First-principles data

compound  space group  system  functional  result
Pb4SSeTe2  R-3m  neutral Se vacancy, 32-atom cell  AM05  calculated HOMO-LUMO gap 0.043 eV
Pd3Pt2Fe4(001) surface  C2/m  15.3 Å thick layer  HSE12s  net magnetization 1.72 μB/atom
TiTaAlN  P-6m2  -  PBEsol  volume per atom 13.3 Å³ per atom
La3YTe4O4  C2  -  r2SCAN  D_calc 6.495 g/cm3; average nearest-neighbor distance ⟨d_NN⟩ 2.514 Å; a-axis lattice constant 6.304 Å; unit-cell parameter b 13.92 Å; lattice parameter c 6.292 Å; conventional-cell β 90.36 deg
Zr3Y5N8  R-3m  Bi_Zr, substitution level 1/6  HSE06  energy of substitution 6.57 eV
Pd9PtNb2  P4/mmm  -  r²SCAN+SOC  N(E) within ~0.4 eV of E_F 0.489 states/eV per atom
PdMo2Hf3(010) surface  Cmmm  20.6 Å thick layer  HISS  E_vac − E_F 4.64 eV
Fe4Co4Si3Ge  Pm  -  PBEsol  net magnetization 0.70 μB/atom